Calculated properties

Y2TaNO8 in Cm
functional: DFT-r2SCAN
theoretical band gap: 0.44 eV